First-principles data

C4H12Ag2N4O8Pt (space group P21/c) (under an applied pressure of 2 GPa) was studied in HSE06+D3, where its maximum first-shell bond length around hydrogen equals 1.019 Å and its volume change equals -9.367 %. Within SevenNet-l3i5 (machine-learned potential), Mn3TaZr2 (space group P4/mmm) (uniaxial strain ε = +1.6% along [001]) is found to have a volume of 16.2 Å³/atom. Within DFT-r2SCAN, AlCuPt2 (space group P2/m) is found to have an enthalpy of formation of -0.53 eV atom⁻¹. Within PBEsol+DMFT, Al4CoIr5 (space group P4/mmm) (under an applied pressure of 10 GPa) is found to have a calculated E_gap of 0.00 eV. HgCd2SeTe2 (space group Imm2) was studied in vdW-DF-cx, where its enthalpy of formation equals -0.28 eV atom⁻¹. Zn2Sn2TeSSe2 (space group P3m1) (under an applied pressure of 4 GPa) was studied in Hartree-Fock (remark: doubtful), where its calculated direct band gap equals 5.210 eV. Al3Ga5N7As (space group P3m1) was studied in r2SCAN+rVV10, where its lattice parameter a equals 3.117 Å, its cell parameter along the c axis equals 23.84 Å, its crystal density equals 4.987 g/cc and its mean distance to the closest neighbouring atom equals 1.944 Å. Hf5Se3S (space group Cm) was studied in optPBE-vdW, where its DOS within ~0.2 eV of EF equals 0.475 states/eV per atom.